Calculated properties

* aqueous conversion of [Sn(C2H4NO2)(H2O)2]⁺ (distorted seesaw, singlet, ligand bound by 1 amine N and 1 carboxyl O) to [Sn(C2H5NO2)(OH)(H2O)2]⁺ (seesaw, singlet, ligand bound by 1 carboxyl O, protonated at amine N), balanced by liquid water; ligand, in any protonation state: glycinate: ωB97M-V/SMD//B3LYP-D4 with no outer waters (remark: not checked against measurements) standard Gibbs energy change at 25 °C 12.3 kJ/mol
* splitting of adsorbed MoO(OH)Cl2 into adsorbed MoO2Cl2 and one hydrogen adatom on the silicon-terminated (10-11) plane of hexagonal MoSi2: harmonic transition-state theory on RPBE//rev-vdW-DF2 log10 of the forward rate constant in s⁻¹ (200 °C) 6.7, log10 of the forward rate constant in s⁻¹ (300 °C) 7.8, log10 of the forward rate constant in s⁻¹ (400 °C) 8.5, log10 of the backward rate constant in s⁻¹ (300 °C, per site at unit coverages) 1.5
* adsorbed CH2CHCCH on Cu(111): detailed balance with unit sticking on r2SCAN+rVV10//rev-vdW-DF2 (remark: the same calculation in rev-vdW-DF2 missed its lab check on binding energies) log10 of the desorption rate constant in s⁻¹ (200 °C) -2.0, log10 of the desorption rate constant in s⁻¹ (300 °C) 1.4, log10 of the desorption rate constant in s⁻¹ (400 °C) 3.8
* gas-phase reaction SnH3(SiH3) → SnH3 + SiH3: a collision-limit estimate on ωB97M(2)//PBE0-D3(BJ) (remark: not checked against measurements) log10 of an upper bound on the high-pressure rate constant in s⁻¹ (200 °C) -13.2, log10 of an upper bound on the high-pressure rate constant in s⁻¹ (300 °C) -7.9, log10 of an upper bound on the high-pressure rate constant in s⁻¹ (400 °C) -4.1
* O⁻ production by DEA to gas-phase MoO2Cl(NH2) with MoOCl(NH2) as the neutral fragment: ωB97M-V//ωB97X-D3(BJ) (remark: not checked against measurements; unsure, as CCSD(T) disagrees; a ground state's spin is unsure) thermochemical threshold energy at 0 K 4.70 eV
* amorphous SiO2 surface bearing 4.1 OH groups per nm², reaction [CHO2]* + HfCl4 → Cl* + [CHO2]HfCl3 at a full inhibitor layer of HCOOH (bound by HCOOH + OH* → CHO2* + H2O; 4.1 per nm²), lateral cell area: 1.45 nm²: ωB97M-V//r2SCAN+rVV10 (remark: not checked against measurements; one patch of a glass that a learned potential made; the slab has a lower form) reaction energy (from the separated reactants to the adsorbed products) -0.88 eV, reaction energy (from the separated reactants to the separated products) 0.14 eV
* protolysis reaction RhCl(CO)2(g) + HN(CH3)2(g) → Rh(N(CH3)2)(CO)2(g) + HCl(g): collision-limit rate theory on ωB97M-V//ωB97X-D3(BJ) (remark: this method missed its lab check on rates; no saddle was found, and the real rate may be far lower; the pair may be trapped as a complex) log10 of an upper bound on the rate constant in cm³ molecule⁻¹ s⁻¹ (100 °C, high-pressure limit) -21.3, log10 of an upper bound on the rate constant in cm³ molecule⁻¹ s⁻¹ (200 °C, high-pressure limit) -19.1, log10 of an upper bound on the rate constant in cm³ molecule⁻¹ s⁻¹ (300 °C, high-pressure limit) -17.6, log10 of an upper bound on the rate constant in cm³ molecule⁻¹ s⁻¹ (400 °C, high-pressure limit) -16.6
* amorphous In-Ga-Zn oxide (In:Ga:Zn = 1:4:1), Ga atom (bonded to 4 O; 3.04 Å from the defect) at interstitial H (charge +1; as a hydroxyl; nearest metals In at 2.5 Å, In at 2.7 Å, Ga at 3.0 Å, In at 3.2 Å and In at 3.3 Å): LAK on r2SCAN geometries (remark: such values missed their lab check; a learned potential made the glass) quadrupole coupling C_Q of ⁷¹Ga -16.6 MHz
* dual cation-doped m-Hf0.5Zr0.5O2 (P21/c) with Gd on 6.25% and Ce on 3.12% of cation sites and charge-compensating vacancies on 1.56% of O sites, unstressed, disorder represented by a single Zr15Hf14Gd2CeO63 quasirandom cell: hybrid DFT (HSE06) mean static permittivity (at fixed strain) 18.5, lowest principal static permittivity (at fixed strain) 16.1, middle principal static permittivity (at fixed strain) 18.8, highest principal static permittivity (at fixed strain) 20.6
* wurtzite GaN co-doped with Zn (6.25% of cation sites) and Mo (2.08% of cation sites), σ = 0, monodomain, single SQS configuration, Ga44Zn3MoN48: r2SCAN+rVV10 (remark: not checked against measurements) elastic constant C11 348 GPa, elastic constant C12 135 GPa, elastic constant C13 98 GPa, elastic constant C33 374 GPa, elastic constant C44 90 GPa
* amorphous Al2O3 with 7.2 OH per nm², reaction O-H* + MoO2Cl2 → O-MoO2Cl* + HCl at a full inhibitor layer of hexafluoroacetylacetone (enol) (bound by Hhfac + OH* → C5HO2F6* + H2O; 2.7 per nm²), 1.11 nm² cell, gas at 10 Pa: transition-state theory on HSE06-D3(BJ)//r2SCAN+rVV10 (remark: not checked against measurements; one patch of a glass that a learned potential made; the slab has a lower form; with estimated vibrations) Arrhenius activation energy of the reaction from the adsorbed state (400 °C) 1.34 eV, log10 of the rate constant of the reaction from the adsorbed state in s⁻¹ (400 °C) 1.6, log10 of the reverse rate constant in s⁻¹ (400 °C) 6.8, log10 of the reaction probability per collision (400 °C) -12.6
* h-BN-like GaN with 50% Sc substitution on the cation sublattice, layers constrained to be planar, epitaxially strained to the (0001) plane of the wurtzite phase at -1% biaxial strain, single Ga24Sc24N48 SQS: DFT (r2SCAN) (remark: not checked against measurements) energy relative to the wurtzite film 244.1 meV per formula unit
* pseudomorphic W overlayer on clean ZrN(100), 1 ML: r2SCAN+rVV10 work function 4.16 eV, shortest distance from the first layer to substrate N 2.00 Å, Bader charge per atom of the first layer -0.05 e, magnitude of the top layer's Hirshfeld spin moment per atom 1.37 μB, top layer's d-band centre relative to the Fermi level 0.17 eV
* SeBr⁻ formation by electron attachment to gas-phase SeHBr with loss of a neutral hydrogen atom: PBE0-D3(BJ)//ωB97X-D3(BJ) (remark: not checked against measurements) thermochemical threshold energy at 0 K 0.54 eV
* amorphous InZnO_x (In/Zn = 2/1), O atom (bonded to 2 In and 2 Zn; 2.83 Å from the defect) at an O vacancy holding two H (charge 0; as two H on metals; the missing O was bonded to 2 In and 2 Zn; nearest metals In at 2.1 Å, Zn at 2.2 Å, Zn at 2.3 Å, In at 2.3 Å and Zn at 3.3 Å): DFT (r2SCAN) (remark: not checked against measurements; a learned potential made the glass; with the core hole its sign may differ) initial-state O 1s binding-energy shift (relative to its element's mean in the defect-free film) 0.32 eV, initial-state O 1s binding-energy shift (relative to the same atom without the defect) 0.06 eV
* rock-salt yttrium monosulphide, (001)-oriented single crystal, current in the (001) plane at 90° to [110], completely diffuse boundary scattering at the surfaces: r2SCAN + a Boltzmann size-effect model (remark: not checked against measurements; its bulk resistivity comes from a calculation that missed its lab check) square-wire resistivity at 295 K (5 nm wide) 43.4 μΩ cm, square-wire resistivity at 295 K (10 nm wide) 32.9 μΩ cm, square-wire resistivity at 295 K (20 nm wide) 27.9 μΩ cm
* regular Al-O bond near the interface of Al2O3 on cation-terminated In0.5Ga0.5As(001), 1.3 Å into the amorphous Al2O3 from interface 1, the upper cation-terminated (001) face of In0.5Ga0.5As against Al2O3, total charge 0, reaction: among the atoms of Al-O + H2, a step that breaks Ga-O, O-Al, O-Al and H-H and forms Ga-H, In-O and O-H: RPBE (remark: one path at one site in one model; a more direct path may be much lower; not checked against measurements) energy of the transition state relative to the neutral site alone and H2 in the gas 2.47 eV
* 0.5 ML O(3-fold hollow)/Mo(110)-(2×1), surface Mo atom (bonded to O and 10 Mo, and to N of the adsorbate; 1.1 Å below the adsorbate-free surface's top heavy atom; one of 2 alike) beside intact adsorbed N2H4, adsorbed at a surface density of 0.89 × 10¹⁴ per cm²: RPBE ΔSCF on r2SCAN+rVV10 geometries core-level Mo 3d5/2 binding energy (from the Fermi level, calibrated to one measured line) 227.99 eV, core-level Mo 3d5/2 binding-energy shift (relative to the substrate's own line) 0.10 eV
* the gas-phase dissociation HNCO → CO + NH, parent molecule: isocyanic acid: r2SCAN-D4//ωB97X-D3(BJ) (remark: not checked against measurements) bond dissociation energy at 0 K 4.06 eV
* polar orthorhombic (Pca2_1) Hf0.5Zr0.5O2, Y on 6.25% of cation sites, compensating O vacancies on 1.56% of O sites, uncompensated O vacancies on 1.56% of O sites, zero stress, single Hf15Zr15Y2O62 SQS, single domain, axis 1 ∥ long axis, axis 3 ∥ P (fluorite reference): hybrid DFT (HSE06) (remark: not checked against measurements) piezoelectric constant d33 -1.9 pm/V, piezoelectric constant d31 -3.2 pm/V, piezoelectric constant d32 -2.0 pm/V, piezoelectric constant d15 -3.8 pm/V, piezoelectric constant d24 5.9 pm/V, piezoelectric constant d33,f of a clamped film (along c) -3.39 pm/V
* 2H-tungsten(IV) selenide, strontium dopant on a tungsten site (SrW): r2SCAN+rVV10 (remark: this charge state isn't settled) Bader charge of the Sr atom (defect charge 0) 1.28 e, Bader charge of the Sr atom (defect charge -1) 1.26 e, Bader charge of the Sr atom (defect charge -3) 1.22 e
* bare Co(0001), reaction [C2H3O2]* + HfCl4 → Cl* + [C2H3O2]HfCl3* at a full inhibitor layer of acetic acid (bound by AcOH → C2H3O2* + ½ H2; 6.8 per nm²), less one molecule per cell,, 1.47 nm² cell, gas at 10 Pa: transition-state theory on r2SCAN+rVV10 (remark: not checked against measurements; from a constrained structure, not a true saddle; the product can fall back, so it assumes a further step that takes 1 s; with estimated vibrations) log10 of the net rate per site in s⁻¹, ignoring competing reactions (150 °C) -2.7, log10 of the net rate per site in s⁻¹, ignoring competing reactions (250 °C) -2.2, log10 of the net rate per site in s⁻¹, ignoring competing reactions (350 °C) -1.8
* amorphous HfO2 surface bearing 6.7 OH groups per nm², reaction O-[C4H12NSi]* + Hf(OtBu)4 → O-Hf(OtBu)3* + [C4H12NSi]OtBu (Hf(OtBu)4 = tetrakis(tert-butoxo)hafnium) at a full inhibitor layer of bis(dimethylamino)dimethylsilane (bound by SiMe2(NMe2)2 + H* → SiC4H12N* + C2H7N; 1.7 per nm²), at a gas pressure of 10 Pa, in a 1.19 nm² simulation cell: transition-state theory on r2SCAN+rVV10 (remark: not checked against measurements; crowded by its periodic images; from a constrained structure, not a true saddle; one patch of a glass that a learned potential made; the separated products may be too high; with estimated vibrations) log10 of the net rate per site in s⁻¹, ignoring competing reactions (150 °C) -20.0, log10 of the net rate per site in s⁻¹, ignoring competing reactions (250 °C) -17.0, log10 of the net rate per site in s⁻¹, ignoring competing reactions (350 °C) -14.9
* diamond cubic elemental silicon in Fd-3m, gallium–vacancy defect pair (GaSi–VSi), charge -1, spin 1, about C3v symmetry, nucleus: Si with 3 Si at 2.37 Å, with the most spin, mean of 3 alike: r2SCAN on HSE06 geometries (remark: the isotropic part lacks core polarization) isotropic ²⁹Si hyperfine coupling a -235 MHz, axial ²⁹Si hyperfine coupling b (A∥ = a + 2b) -18.6 MHz